Calculated properties

formula  system  method  remark  O 1s binding energy shift in the initial-state approximation, relative to the O mean in the pristine film [eV]  O 1s binding energy shift in the initial-state approximation, relative to the same atom without the defect [eV]
amorphous InGaZnO<sub>4</sub> with a low mass density of 5.24 g cm⁻³  O atom (bonded to 2 Ga and 1 Zn; 3.57 Å from the defect) at interstitial H (charge +1; as a hydroxyl; nearest metals Zn at 2.4 Å, Zn at 2.4 Å, In at 2.7 Å, In at 2.7 Å and In at 2.7 Å)  r2SCAN  not checked against measurements; a learned potential made the glass; without the cell's charged background, about 0.2 eV higher per unit of positive charge; with the core hole its sign may differ  0.18  0.14